Simulation summary

Formula & Method & Remark & Binding energy of the complex for neutral defects (energy released on pairing) [eV] \\
\hline
Ru_W-V_S defect pair in a free-standing 2H-WS2 monolayer & r2SCAN+rVV10 & not checked against measurements & 1.67 \\